Calculated properties

1. amorphous In-Zn oxide (In:Zn = 1:1), O atom (bonded to 2 In and 2 Zn; 2.69 Å from the defect) at an O vacancy (charge 0; the missing O was bonded to 2 In and 2 Zn; nearest metals In at 1.4 Å, Zn at 1.7 Å, In at 2.6 Å, Zn at 2.7 Å and Zn at 3.0 Å): r²SCAN (remark: such values missed their lab check; a learned potential made the glass; it may ionize in a larger cell; the sign means little, as η is near 1) ¹⁷O quadrupole coupling constant (C_Q) 2.91 MHz, η_Q 0.98
2. amorphous In-Zn oxide (In:Zn = 5:1), O atom (bonded to 3 In and 1 Zn; 2.82 Å from the defect) at an O vacancy with one H 4.1 Å away (charge +1; as H on metal; the missing O was bonded to 4 In; the metals nearest to the vacant site are In at 2.2 Å, In at 2.3 Å, In at 2.5 Å, In at 2.7 Å and Zn at 2.9 Å): HSE06 on r2SCAN geometries (remark: such values missed their lab check; a learned potential made the glass; the sign means little, as η is near 1) ¹⁷O quadrupole coupling constant (C_Q) -2.04 MHz
3. non-crystalline Ga-Zn oxide of metal composition Ga:Zn = 5:1, O atom (bonded to 3 Ga at 1.86 to 1.88 Å), defect-free quenched configuration #3: LAK on r2SCAN geometries (remark: such values missed their lab check; a learned potential made the glass) ¹⁷O quadrupole coupling constant (C_Q) 4.74 MHz
4. non-crystalline In-Zn oxide of metal composition In:Zn = 2:1, O atom (bonded to 2 In and 2 Zn; 3.27 Å from the defect) at an O vacancy (charge 0; the missing O was bonded to 3 In; nearest metals In at 1.6 Å, In at 2.0 Å, In at 2.4 Å, Zn at 3.1 Å and In at 3.5 Å): r²SCAN (remark: such values missed their lab check; a learned potential made the glass) ¹⁷O quadrupole coupling constant (C_Q) -1.55 MHz, η_Q 0.44
5. non-crystalline InGaZnO₄ formed by cooling at 3 kelvin per picosecond, O atom (bonded to 2 In and 2 Ga; 3.96 Å from the defect) at an O vacancy holding two H (charge +2; as one H on metal and a hydroxyl; the missing O was bonded to 2 In and 2 Zn; nearest metals In at 2.1 Å, In at 2.1 Å, Zn at 2.2 Å, Zn at 2.5 Å and Ga at 3.4 Å): HSE06 on r2SCAN geometries (remark: such values missed their lab check; a learned potential made the glass) ¹⁷O quadrupole coupling constant (C_Q) -2.42 MHz
6. amorphous multicomponent oxide with In, Ga and Zn cations in a mole ratio of 5:1:3, O atom (bonded to 4 In; 2.83 Å from the defect) at interstitial H (charge -1; as a hydroxyl; nearest metals In at 2.5 Å, In at 2.5 Å, Zn at 2.5 Å, In at 2.6 Å and In at 2.7 Å): r²SCAN (remark: such values missed their lab check; a learned potential made the glass; it may ionize in a larger cell; metals trap two of the electrons, and in HSE06 such forms are almost never as stable as charge +1; includes a lasting rearrangement of the glass; the sign means little, as η is near 1) ¹⁷O quadrupole coupling constant (C_Q) -1.13 MHz, η_Q 0.94
7. non-crystalline In-Ga oxide of metal composition In:Ga = 2:1, O atom (bonded to 2 In and 1 Ga; 1.84 Å from the defect) at interstitial H (charge -1; as a hydroxyl; nearest metals In at 2.6 Å, In at 2.8 Å, In at 2.8 Å, In at 2.8 Å and Ga at 2.8 Å): HSE06 on r2SCAN geometries (remark: such values missed their lab check; a learned potential made the glass; metals trap two of the electrons, and in HSE06 such forms are almost never as stable as charge +1; includes a lasting rearrangement of the glass) ¹⁷O quadrupole coupling constant (C_Q) 4.12 MHz
8. amorphous multicomponent oxide with In, Ga and Zn cations in a mole ratio of 1:4:1, O atom (bonded to 2 Ga and 1 Zn; 2.83 Å from the defect) at an O vacancy (charge 0; the missing O was bonded to 3 Ga; nearest metals Ga at 1.2 Å, Ga at 1.7 Å, Ga at 3.0 Å, Zn at 3.1 Å and Ga at 3.5 Å): r²SCAN (remark: such values missed their lab check; a learned potential made the glass) ¹⁷O quadrupole coupling constant (C_Q) 4.23 MHz, η_Q 0.46
9. amorphous Ga-Zn oxide (Ga:Zn = 2:1), O atom (bonded to 3 Ga and 1 Zn; to 2 Ga and 1 Zn without the defect; 3.62 Å from the defect) at interstitial H (charge -1; as a hydroxyl; nearest metals Ga at 2.5 Å, Zn at 2.5 Å, Ga at 2.5 Å, Ga at 2.7 Å and Ga at 2.8 Å): LAK on r2SCAN geometries (remark: such values missed their lab check; a learned potential made the glass; metals trap two of the electrons; the sign means little, as η is near 1) ¹⁷O quadrupole coupling constant (C_Q) 3.70 MHz
10. non-crystalline In-Ga oxide of metal composition In:Ga = 1:5, O atom (bonded to 1 In and 2 Ga; 3.30 Å from the defect) at interstitial H (charge -1; as a hydroxyl; nearest metals Ga at 2.6 Å, Ga at 2.6 Å, Ga at 2.8 Å, Ga at 2.8 Å and In at 3.0 Å): LAK on r2SCAN geometries (remark: such values missed their lab check; a learned potential made the glass; the structure isn't a minimum in HSE06; metals trap two of the electrons, and in HSE06 such forms are almost never as stable as charge +1; includes a lasting rearrangement of the glass) ¹⁷O quadrupole coupling constant (C_Q) 5.97 MHz
11. non-crystalline In-Zn oxide of metal composition In:Zn = 1:2, O atom (bonded to 1 In and 3 Zn; 3.66 Å from the defect) at interstitial H (charge -1; as H on metal; nearest metals Zn at 1.6 Å, In at 2.2 Å, Zn at 2.4 Å, Zn at 3.1 Å and In at 3.3 Å): HSE06 on r2SCAN geometries (remark: such values missed their lab check; a learned potential made the glass; usually not the lowest form at this charge) ¹⁷O quadrupole coupling constant (C_Q) 3.86 MHz
12. non-crystalline Ga-Zn oxide of metal composition Ga:Zn = 1:1, O atom (bonded to 2 Ga and 1 Zn; 3.22 Å from the defect) at an O vacancy holding one H (charge +1; as H on metal; the missing O was bonded to 1 Ga and 2 Zn; nearest metals Zn at 2.0 Å, Ga at 2.1 Å, Zn at 2.3 Å, Ga at 2.9 Å and Ga at 3.2 Å): LAK on r2SCAN geometries (remark: such values missed their lab check; a learned potential made the glass) ¹⁷O quadrupole coupling constant (C_Q) -5.32 MHz
13. non-crystalline Ga-Zn oxide of metal composition Ga:Zn = 1:5, O atom (bonded to 1 Ga and 3 Zn; to 1 Ga and 2 Zn without the defect; 3.08 Å from the defect) at interstitial H (charge -1; as H on metal; nearest metals Zn at 1.5 Å, Zn at 2.0 Å, Zn at 2.7 Å, Zn at 2.8 Å and Zn at 3.0 Å): LAK on r2SCAN geometries (remark: such values missed their lab check; a learned potential made the glass; usually not the lowest form at this charge) ¹⁷O quadrupole coupling constant (C_Q) 3.55 MHz
14. amorphous multicomponent oxide with In, Ga and Zn cations in a mole ratio of 3:1:1, O atom (bonded to 2 In and 1 Ga; 3.52 Å from the defect) at interstitial H (charge -1; as a hydroxyl; nearest metals Zn at 2.3 Å, In at 2.4 Å, In at 2.5 Å, In at 3.0 Å and In at 3.2 Å): LAK on r2SCAN geometries (remark: such values missed their lab check; a learned potential made the glass; it may ionize in a larger cell; metals trap two of the electrons, and in HSE06 such forms are almost never as stable as charge +1) ¹⁷O quadrupole coupling constant (C_Q) 4.34 MHz
15. amorphous multicomponent oxide with In, Ga and Zn cations in a mole ratio of 1:3:6, O atom (bonded to 4 Zn; 3.07 Å from the defect) at an O vacancy with one H 4.2 Å away (charge -1; as H on metal; the missing O was bonded to 1 Ga and 3 Zn; the metals nearest to the vacant site are Zn at 1.4 Å, Zn at 1.4 Å, Zn at 1.6 Å, Zn at 3.4 Å and Zn at 3.4 Å): HSE06 on r2SCAN geometries (remark: such values missed their lab check; a learned potential made the glass; metals trap two of the electrons, and in HSE06 such forms are almost never as stable as charge +1; the sign means little, as η is near 1) ¹⁷O quadrupole coupling constant (C_Q) 2.19 MHz
16. amorphous multicomponent oxide with In, Ga and Zn cations in a mole ratio of 10:1:1, O atom (bonded to 3 In; 3.28 Å from the defect) at an O vacancy holding one H (charge +1; as H on metal; the missing O was bonded to 4 In; nearest metals In at 2.0 Å, In at 2.5 Å, In at 2.6 Å, In at 3.4 Å and In at 4.2 Å): r²SCAN (remark: such values missed their lab check; a learned potential made the glass) ¹⁷O quadrupole coupling constant (C_Q) 4.24 MHz, η_Q 0.43
17. amorphous multicomponent oxide with In, Ga and Zn cations in a mole ratio of 4:1:1, O atom (bonded to 3 In and 1 Ga at 1.86 to 2.44 Å), defect-free quenched configuration #7: r2SCAN with semicore states (remark: such values missed their lab check; a learned potential made the glass) ¹⁷O quadrupole coupling constant (C_Q) -2.59 MHz
18. amorphous multicomponent oxide with In, Ga and Zn cations in a mole ratio of 2:1:3, O atom (bonded to 1 In, 1 Ga and 2 Zn; 3.59 Å from the defect) at interstitial H (charge -1; as H on metal; nearest metals In at 1.8 Å, Ga at 1.9 Å, Zn at 2.5 Å, Zn at 3.2 Å and In at 3.3 Å): HSE06 on r2SCAN geometries (remark: such values missed their lab check; a learned potential made the glass; usually not the lowest form at this charge; includes a lasting rearrangement of the glass) ¹⁷O quadrupole coupling constant (C_Q) 3.53 MHz
19. amorphous multicomponent oxide with In, Ga and Zn cations in a mole ratio of 2:3:1, O atom (bonded to 2 Ga; 3.94 Å from the defect) at interstitial H (charge +1; as a hydroxyl; nearest metals Zn at 2.3 Å, Zn at 2.4 Å, Ga at 2.4 Å, Ga at 2.5 Å and In at 3.0 Å): HSE06 on r2SCAN geometries (remark: such values missed their lab check; a learned potential made the glass) ¹⁷O quadrupole coupling constant (C_Q) -4.81 MHz
20. amorphous multicomponent oxide with In, Ga and Zn cations in a mole ratio of 2:1:2, O atom (bonded to 2 In, 1 Ga and 1 Zn; to 2 In and 1 Ga without the defect; 2.94 Å from the defect) at an O vacancy holding two H (charge 0; as two H on metals; the missing O was bonded to 1 In, 1 Ga and 1 Zn; nearest metals Ga at 1.7 Å, Zn at 2.1 Å, In at 2.2 Å, Zn at 3.4 Å and Ga at 3.5 Å): r²SCAN (remark: such values missed their lab check; a learned potential made the glass) ¹⁷O quadrupole coupling constant (C_Q) -2.99 MHz, η_Q 0.42
21. amorphous multicomponent oxide with In, Ga and Zn cations in a mole ratio of 1:2:1, O atom (bonded to 2 In and 2 Ga; 2.92 Å from the defect) at an O vacancy holding one H (charge +1; as H on metal; the missing O was bonded to 1 In, 1 Ga and 1 Zn; nearest metals Zn at 2.0 Å, Ga at 2.0 Å, In at 2.9 Å, Ga at 3.1 Å and Ga at 3.2 Å): r²SCAN (remark: such values missed their lab check; a learned potential made the glass) ¹⁷O quadrupole coupling constant (C_Q) 2.78 MHz, η_Q 0.43
22. amorphous multicomponent oxide with In, Ga and Zn cations in a mole ratio of 1:3:2, O atom (bonded to 1 In, 1 Ga and 1 Zn; to 2 In and 1 Ga without the defect; 2.08 Å from the defect) at an O vacancy (charge +2; the missing O was bonded to 2 In, 1 Ga and 1 Zn; nearest metals Zn at 2.2 Å, In at 2.3 Å, In at 2.3 Å, Ga at 2.9 Å and Ga at 3.2 Å): HSE06 on r2SCAN geometries (remark: such values missed their lab check; a learned potential made the glass) ¹⁷O quadrupole coupling constant (C_Q) 4.95 MHz
23. amorphous multicomponent oxide with In, Ga and Zn cations in a mole ratio of 3:2:1, O atom (bonded to 2 In and 1 Ga at 1.85 to 2.19 Å), defect-free quenched configuration #6: LAK on r2SCAN geometries (remark: such values missed their lab check; a learned potential made the glass) ¹⁷O quadrupole coupling constant (C_Q) 4.45 MHz
24. amorphous In2O3, O atom (bonded to 4 In; 2.74 Å from the defect) at interstitial H (charge -1; as H on metal; nearest metals In at 1.8 Å, In at 2.0 Å, In at 3.1 Å, In at 3.2 Å and In at 3.2 Å): LAK on r2SCAN geometries (remark: such values missed their lab check; a learned potential made the glass; usually not the lowest form at this charge) ¹⁷O quadrupole coupling constant (C_Q) 2.59 MHz
25. amorphous multicomponent oxide with In, Ga and Zn cations in a mole ratio of 3:1:2, O atom (bonded to 3 In and 1 Ga; 3.21 Å from the defect) at an O vacancy holding one H (charge -1; as H on metal; the missing O was bonded to 1 In and 2 Zn; nearest metals Zn at 1.8 Å, In at 1.9 Å, Zn at 1.9 Å, In at 3.1 Å and Ga at 3.5 Å): r²SCAN (remark: such values missed their lab check; a learned potential made the glass; it may ionize in a larger cell; metals trap two of the electrons, and in HSE06 such forms are almost never as stable as charge +1) ¹⁷O quadrupole coupling constant (C_Q) -2.87 MHz, η_Q 0.78
26. amorphous multicomponent oxide with In, Ga and Zn cations in a mole ratio of 4:2:3, O atom (bonded to 2 In and 2 Zn; 3.19 Å from the defect) at an O vacancy holding one H (charge -1; as H on metal; the missing O was bonded to 2 In and 1 Ga; nearest metals In at 1.8 Å, In at 1.8 Å, Ga at 2.1 Å, In at 3.1 Å and Ga at 3.2 Å): HSE06 on r2SCAN geometries (remark: such values missed their lab check; a learned potential made the glass; it may ionize in a larger cell; metals trap two of the electrons, and in HSE06 such forms are almost never as stable as charge +1) ¹⁷O quadrupole coupling constant (C_Q) -4.60 MHz
27. amorphous multicomponent oxide with In, Ga and Zn cations in a mole ratio of 5:1:6, O atom (bonded to 1 In, 1 Ga and 2 Zn; 2.57 Å from the defect) at an O vacancy with one H 2.7 Å away (charge -1; as H on metal; the missing O was bonded to 2 In and 2 Zn; the metals nearest to the vacant site are In at 1.7 Å, Zn at 1.9 Å, In at 2.0 Å, Zn at 2.7 Å and Ga at 3.6 Å): r²SCAN (remark: such values missed their lab check; a learned potential made the glass; it may ionize in a larger cell; metals trap two of the electrons, and in HSE06 such forms are almost never as stable as charge +1) ¹⁷O quadrupole coupling constant (C_Q) -3.78 MHz, η_Q 0.58
28. non-crystalline In-Ga oxide of metal composition In:Ga = 3:1, O atom (bonded to 4 In; 3.02 Å from the defect) at an O vacancy (charge +2; the missing O was bonded to 4 In; nearest metals In at 2.1 Å, In at 2.2 Å, In at 2.4 Å, In at 2.6 Å and In at 3.5 Å): r²SCAN (remark: such values missed their lab check; a learned potential made the glass; the structure isn't a minimum in HSE06) ¹⁷O quadrupole coupling constant (C_Q) -1.89 MHz, η_Q 0.59
29. non-crystalline In-Ga oxide of metal composition In:Ga = 1:1, O atom (bonded to 2 In and 1 Ga; 3.40 Å from the defect) at interstitial H (charge -1; as H on metal; nearest metals Ga at 1.5 Å, In at 2.3 Å, Ga at 3.2 Å, In at 3.3 Å and Ga at 3.3 Å): r²SCAN (remark: such values missed their lab check; a learned potential made the glass; usually not the lowest form at this charge) ¹⁷O quadrupole coupling constant (C_Q) 4.83 MHz, η_Q 0.66
30. amorphous Ga-Zn oxide (Ga:Zn = 1:2), O atom (bonded to 4 Zn; 2.66 Å from the defect) at interstitial H (charge +1; as a hydroxyl; nearest metals Ga at 2.5 Å, Zn at 2.6 Å, Zn at 2.7 Å, Ga at 2.8 Å and Zn at 3.0 Å): r²SCAN (remark: such values missed their lab check; a learned potential made the glass; includes a lasting rearrangement of the glass) ¹⁷O quadrupole coupling constant (C_Q) -1.88 MHz, η_Q 0.56
31. non-crystalline In-Zn oxide of metal composition In:Zn = 1:3, O atom (bonded to 1 In and 3 Zn; 3.12 Å from the defect) at an O vacancy with one H 3.2 Å away (charge -1; as H on metal; the missing O was bonded to 4 Zn; the metals nearest to the vacant site are Zn at 1.5 Å, Zn at 1.6 Å, Zn at 2.0 Å, Zn at 2.7 Å and Zn at 3.2 Å): HSE06 on r2SCAN geometries (remark: such values missed their lab check; a learned potential made the glass; it may ionize in a larger cell; metals trap two of the electrons, and in HSE06 such forms are almost never as stable as charge +1) ¹⁷O quadrupole coupling constant (C_Q) -3.50 MHz
32. amorphous Ga₂O₃ (a-Ga₂O₃), O atom (bonded to 3 Ga; 3.15 Å from the defect) at interstitial H (charge -1; as a hydroxyl; nearest metals Ga at 2.4 Å, Ga at 2.4 Å, Ga at 2.5 Å, Ga at 3.0 Å and Ga at 3.2 Å): HSE06 on r2SCAN geometries (remark: such values missed their lab check; a learned potential made the glass; metals trap two of the electrons) ¹⁷O quadrupole coupling constant (C_Q) 6.20 MHz